Calculated properties

W2Mo2S7Se (Pm) (-2.4% equibiaxial strain in (001)) was studied in MS2 (remark: doubtful), where its mean electron mass equals 0.67 electron masses.
Li2Sn2O5 (Ccc2) (uniaxial strain ε = +1% along [010]) was studied in PBE+D3(BJ), where its mean electron mass equals 0.43 electron masses.
Within GFN1-xTB (tight binding), Mo4Se7Te (Cm) (uniaxial strain ε = -1% along [001]) is found to have a mean electron mass of 0.86 electron masses.
Within GLLB-SC, double perovskite Cs2AgInF6 (uniaxial strain ε = -3% along [001]) is found to have a mean electron mass of 0.50 electron masses.
InAl2N3 (Cmc21) was studied in DFT (LDA), where its mean electron mass equals 0.26 electron masses.
Within PBE+D3(BJ), ScSbSe2Te (R3m) (remark: doubtful: the gap is so narrow that the bands may be inverted) is found to have a mean electron mass of 0.76 electron masses.
Within PBEsol+D3, Si2CO6 (C222) is found to have a mean electron mass of 0.62 electron masses.
Ga2AlAs3 (Cm) (uniaxial strain ε = -1.5% along [100]) was studied in PW91, where its mean electron mass equals 0.04 electron masses.
Within WC, Al3AsSb2 (P3m1) (-3% equibiaxial strain in (10-10)) (remark: doubtful: the gap is so narrow that the bands may be inverted) is found to have a mean electron mass of 0.11 electron masses.
W2SSe3 (P3m1) (uniaxial strain ε = -1% along [1-100]) was studied in vdW-DF-C09 (remark: doubtful), where its mean electron mass equals 0.48 electron masses.
lead zirconate titanate 50/50 (Pb2ZrTiO6) (Pmm2) was studied in DFT-r2SCAN (remark: doubtful), where its mean electron mass equals 1.16 electron masses.
Within DFT-PBE, Sn4Se5S3 (Cm) (uniaxial strain ε = -1% along [100]) is found to have a mean electron mass of 0.32 electron masses.
Within WC, K2LiSb (Cmcm) is found to have a mean electron mass of 0.15 electron masses.
Within PBEsol+U, TiSiO4 (F-43m) is found to have a mean electron mass of 3.87 electron masses.
Within rSCAN, scandium orthoniobate (ScNbO4) (P-4m2) (in the YNbO4 lattice) (remark: doubtful) is found to have a mean electron mass of 0.68 electron masses.
Sr2HfGeO6 (Fm-3m) (in the Sr2HfSnO6 lattice) was studied in DFT-PBEsol, where its mean electron mass equals 0.34 electron masses.
Within DFT-PBEsol, InGa2PAs2 (Imm2) (-1% equibiaxial strain in (001)) is found to have a mean electron mass of 0.03 electron masses.
Within PBE+D3(BJ), W2Se3Te (P3m1) is found to have a mean electron mass of 0.45 electron masses.
Within DFT-r2SCAN, Ga3ScO6 (R3) (on the lattice of Ga3AlO6) is found to have a mean electron mass of 0.37 electron masses.
Within DFT (LDA), MgZn3O4 (P3m1) is found to have a mean electron mass of 0.19 electron masses.
An ultrathin sheet of NbReS4 (in-plane strain: +0.8%, biaxial) was studied in DFT-PBE (remark: doubtful: the k-points may have missed a band edge, or a crossing of bands), where its mean electron mass equals 0.83 electron masses.
octalithium stannate (Li8SnO6) (R-3) (under 9 GPa) was studied in DFT-PBEsol, where its mean electron mass equals 0.67 electron masses.
Within optB88-vdW, Ba2ZrTiO6 (P4/mmm) (+3% uniaxial strain along [110], other dimensions held) (remark: doubtful) is found to have a mean electron mass of 0.72 electron masses.
Within DFT-PBEsol, AlBN2 (P-4m2) is found to have a mean electron mass of 0.42 electron masses.